Computed values

Rb2Tb2NpS6 (C2/m, monoclinic) by r2SCAN+rVV10 => splitting between the top valence band and the next same-spin band 0.02 eV
MgCo2V2O8 (C2/m, monoclinic) by r2SCAN+U => splitting between the top valence band and the next same-spin band 0.06 eV
KZn2PuCl8 (R-3) by r2SCAN+rVV10 => splitting between the top valence band and the next same-spin band 0.19 eV, energy offset to the valence-band maximum of the other spin channel 1.30 eV
TlCuMnS2 (I-4m2, tetragonal) by r2SCAN => splitting between the top valence band and the next same-spin band 0.00 eV